NbMo(110) surface in Pm-3m, 11.3 Å film by LDA → DOS near EF (about ±0.2 eV) 0.853 states/eV per atom